Task: estimate the DD-RSH-CAM result for As on W's site in 2H-WS2 (P63/mmc).
Answer: shortest As–S bond length, q = 0 2.38 angstrom, off-center displacement of As (charge state 0) 0.39 angstrom, shortest As–S bond length, q = -1 2.37 angstrom and off-center displacement of As (charge state -1) 0.38 angstrom

Task: estimate the HSE06 result for As replacing Hf (As<sub>Hf</sub>) in 1T-HfS<sub>2</sub> (#164).
Answer: shortest As–S bond length, q = 0 2.44 angstrom, off-center displacement of As (charge state 0) 0.01 angstrom, shortest As–S bond length, q = -1 2.50 angstrom and off-center displacement of As (charge state -1) 0.01 angstrom